Simulation summary

| Compound | Symmetry | Case | Functional | Surface energy [J/m^2] |
|---|---|---|---|---|
| CaZn2Al2 | I4/mmm | (1 0 0)-oriented surface | r2SCAN | 1.16 |
| BiZr2O2 | P-3m1 | (01-11)-oriented surface | r²SCAN+rVV10 | 0.69 |
| BaGa2SiSe6 | P1 | (110) surface | r2SCAN | 0.39 |
| Sr3HgO | Pm-3m | (110) surface | r²SCAN+rVV10 | 0.62 |
| La5N4 | Immm | (0 0 1)-oriented surface | r2SCAN | 0.83 |
| Y15WAu16 | Fm-3m | (1 1 1)-oriented surface | r2SCAN | 1.05 |
| monoclinic rubidium molybdate | - | (0 0 1)-oriented surface | r²SCAN+rVV10 | 0.28 |
| Ti5Si3B | P63/mcm | (21-31) surface | r2SCAN | 2.42 |
| Ta2Mo3Si | P63/mmc | (11-22)-oriented surface | r²SCAN+rVV10 | 3.03 |
| scandium carbodiimide | R-3c | (11-20)-oriented surface | r2SCAN | 0.67 |
| SmMg2Pt | Cmcm | (1 3 0)-oriented surface | r2SCAN | 1.04 |
| C6H5N3 | Pna21 | (1 2 0)-oriented surface | r2SCAN | 0.08 |